Calculated properties

CaCu9Sn4 (space group I4/mcm, no. 140)
functional: r2SCAN meta-GGA
atomic volume: 16 Å³ per atom

calcite LuBO3 (space group R-3c)
functional: PBEsol, at the ground state's structure
estimated energy of the trivalent cerium 5d state below the bottom of the conduction band: 0.98 eV

Ca6MoO8 (space group Fm-3m, no. 225)
functional: r2SCAN meta-GGA
calculated density: 3.64 g/cm³
formation energy ΔEcp relative to the most competing phases: 35 meV/atom
atomisation energy per atom: 5.72 eV per atom

Fe3AlSi2 (space group P4/mmm)
functional: r2SCAN meta-GGA
formation energy per atom: -0.3 eV per atom

InScZr2 (space group I4/mmm, no. 139)
functional: DFT (PBEsol)
magnetization M: 0.0 μ_B/atom

In2S4Y (space group R-3m, no. 166)
functional: r2SCAN+rVV10
elastic shear modulus: 9 GPa
elastic modulus (E): 25 GPa

BiO2Sc2 (space group I4/mmm, no. 139)
functional: the RPA on formation and cohesion (on r2SCAN's orbitals)
random-phase-approximation (RPA) formation energy: -2.74 eV per atom
cohesive energy E_coh from ACFDT-RPA: 5.80 eV per atom

NOZr6 (space group R32, no. 155)
functional: DFT (PBEsol)
formation energy per atom: -1.3 eV per atom

NaGaTe2 (space group I4/mcm)
functional: r2SCAN meta-GGA
calculated density: 4.96 g/cm³
formation energy ΔEcp relative to the most competing phases: 8 meV/atom
atomisation energy per atom: 2.83 eV per atom

HeTi6Si12 (space group C222), no spin
functional: r2SCAN meta-GGA
atomic volume: 14 Å³ per atom

α-Gd2Mo3O12, (010) surface plane
functional: r2SCAN+U
adsorption energy for H2O bound to a cationic metal or metalloid centre: -1.05 eV
adsorption energy for NH3 bound to a cationic metal or metalloid centre: -1.12 eV
cation-site adsorption energy of H2O relative to that of NH3: 0.08 eV

Ti2V4O9 (space group P-3c1)
functional: r2SCAN+U
calculated density: 4.77 g/cm³
formation energy ΔEcp relative to the most competing phases: -10 meV/atom

ScTa2S6 (space group P-31m)
functional: r2SCAN+rVV10
atomic volume: 21 Å³ per atom

Ca2PO3N (space group Pnma)
functional: r2SCAN+rVV10
STH level depth: 1.89 eV
self-trapped hole (STH) binding energy: 0.708 eV

Co2La9Sn3 (space group P-3m1, no. 164)
functional: r2SCAN meta-GGA
elastic shear modulus: 23 GPa
elastic modulus (E): 59 GPa

Ac3AlSe6 (space group Cmc21, no. 36), (110) surface plane
functional: r2SCAN+rVV10
specific surface energy: 0.6 J/m²

ScCoNiSn (space group F-43m), (110) surface
functional: r2SCAN meta-GGA
meta-GGA (r2SCAN) adsorption energy for *O: -2.143 eV

BaSr15Cu8O24 (space group C2)
functional: r2SCAN+U
bulk modulus: 107 GPa

GdI6Lu (space group R3, no. 146)
functional: PBEsol, at the ground state's structure
estimated energy of the trivalent cerium 5d state below the bottom of the conduction band: 0.81 eV

AlGeLiSe4 (space group I-4, no. 82)
functional: r2SCAN+rVV10
atomic volume: 24 Å³ per atom

tetragonal Ge3Ru2, point defect Br_i
functional: r2SCAN meta-GGA
V(host + one Br atom) − V(host): 22.7 Å^3
ΔM_tot of the cell on adding one Br atom: 0.00 μ_B

Mg4Ga7AlSn4N16 (space group I-4)
functional: r2SCANh
formation energy per atom: -0.6 eV per atom

AgGaS5Zn3 (space group P1, no. 1), (021) surface plane
functional: band alignment in G0W0 (on r2SCAN's bands)
remark: a learned potential puts a cut that couldn't be used 0.08 J/m² lower
quasiparticle ionisation energy (IE) from G_0W_0: 7.11 eV
G0W0 electron affinity of the most stable surface: 4.02 eV

LiPa3O8 (space group I4/mmm), elements: metals
functional: HSE06 hybrid DFT
lowest formation energy of an AB + BA antisite defect pair: 1.15 eV